First-principles data

Within TASK, an O vacancy with added F near the interface of amorphous ZrO2 on amorphous Al2O3 (0.1 Å into the amorphous Al2O3 from interface 1) (remark: one site in one model; one charge is only metastable; the glass itself may hold the carrier; the defect moves or rebonds away from this site; includes a wider rearrangement of the stack; involves a charge at which the stack's own anions bond to each other; the same calculation in HSE06 missed its lab check) is found to have a transition level above valence band of amorphous ZrO2 (+3/+1) of -0.23 eV.